DFT results

At the DD-PBE0 on HSE06 geometries level, gallium replacing tin (Ga_{Sn}) in rutile SnO2 (P4_2/mnm) (charge +1, spin 1, about C2v symmetry, nucleus: Sn with 6 O at 2.02 to 2.19 Å, 2.19 Å from the atom with the most spin, mean of 2 alike) (remark: the isotropic part lacks core polarization) shows an a_iso(¹¹⁹Sn) of 55.9 MHz and an anisotropic ¹¹⁹Sn hyperfine coupling constant b (A∥ = a + 2b) of 3.00 MHz.